Simulation summary

InGaZnO₄ (amorphous, quench rate = 270 K/ps), O atom (bonded to 1 In, 2 Ga and 1 Zn at 1.91 to 2.20 Å), defect-free, quenched sample 1 | r²SCAN (remark: such values missed their lab check; a learned potential made the glass) | electric quadrupole coupling constant C_Q of the O-17 nucleus: 0.96 MHz | asymmetry parameter of the nuclear quadrupole interaction: 0.51